DFT results

When silicon(IV) oxide in P1 (-0.5% isotropic strain within the (001) plane) is calculated with Vashishta (force field), the energy relative to the unstrained cell is 0.136 meV/atom and the mean in-plane stress, positive in tension is -0.252 GPa. We ran PET-OMat-S (machine-learned potential) on SnSiO4 in Cmmm (-3% isotropic strain within the (001) plane) and found that its energy relative to the unstrained cell is 23.64 meV/atom and its mean in-plane stress, positive in tension is -12.97 GPa. When Al4TeSe2S in P3m1 (-1.5% biaxial strain in the (0001) plane) is calculated with DFT (LDA), the energy relative to the unstrained cell is 4.044 meV/atom and the mean in-plane stress, positive in tension is -1.818 GPa. When TiSi2O6 in C2 (+1% isotropic strain within the (100) plane) is calculated with MACE-MPA-0 (machine-learned potential), the energy relative to the unstrained cell is 0.689 meV/atom and the mean in-plane stress, positive in tension is 0.705 GPa. When tetragonal perovskite monostrontium ruthenate in I4/mcm (-2.4% isotropic strain within the (100) plane) is calculated with MACE-MPA-0 (machine-learned potential), the energy relative to the unstrained cell is 10.58 meV/atom and the mean in-plane stress, positive in tension is -5.749 GPa. We ran SevenNet-0 (machine-learned potential) on Zr3HfO8 in Amm2 (-3% uniaxial strain along [100]) and found that its energy relative to the unstrained cell is 6.601 meV/atom and its uniaxial stress, positive in tension is -6.102 GPa. When C in Fd-3m (-2% uniaxial strain along [001]) is calculated with non-SCC DFTB (tight binding), the energy relative to the unstrained cell is 7.697 meV/atom and the uniaxial stress, positive in tension is -21.74 GPa. When GaAlSb2 in Cm (+3% strain along [010], no Poisson relaxation) is calculated with DFT (r2SCAN), the energy relative to the unstrained cell is 8.038 meV/atom and the uniaxial stress, positive in tension is 2.901 GPa. When CdZn3Te4 in P3m1 (+1% [0001] uniaxial strain) is calculated with SevenNet-l3i5 (machine-learned potential), the energy relative to the unstrained cell is 0.681 meV/atom and the uniaxial stress, positive in tension is 0.694 GPa. When Mg6N2PSb in P4/mmm (-3.6% uniaxial strain along [110], other dimensions held) is calculated with SevenNet-0 (machine-learned potential), the energy relative to the unstrained cell is 8.853 meV/atom and the uniaxial stress, positive in tension is -5.272 GPa. We ran PET-MAD-S 1.6 (machine-learned potential) on Ti4NbN5 in R-3m (+1.5% uniaxial strain along [11-20], other dimensions held) and found that its energy relative to the unstrained cell is 2.763 meV/atom and its uniaxial stress, positive in tension is 6.043 GPa. When PbSrTi2O6 in P4mm (+3% uniaxial strain along [110], other dimensions held) is calculated with PET-OMat-S (machine-learned potential), the energy relative to the unstrained cell is 9.447 meV/atom and the uniaxial stress, positive in tension is 7.677 GPa. We ran GFN1-xTB (tight binding) on Si2GeSn in Pmm2 (+3% strain along [001], no Poisson relaxation) and found that its energy relative to the unstrained cell is 6.965 meV/atom and its uniaxial stress, positive in tension is 2.973 GPa. We ran DFT-PBE on MgZn3O4 in I-42m (+0.75% biaxial strain in the (001) plane) and found that its energy relative to the unstrained cell is 0.396 meV/atom and its mean in-plane stress, positive in tension is 0.734 GPa. When Pd3Ni3GeSi2 in P-6 (+1.5% isotropic strain within the (0001) plane) is calculated with SevenNet-l3i5 (machine-learned potential), the energy relative to the unstrained cell is 2.387 meV/atom and the mean in-plane stress, positive in tension is 1.890 GPa. When beta-elemental tin (-2.4% [110] uniaxial strain) is calculated with GFN1-xTB (tight binding), the energy relative to the unstrained cell is 3.097 meV/atom and the uniaxial stress, positive in tension is -1.806 GPa.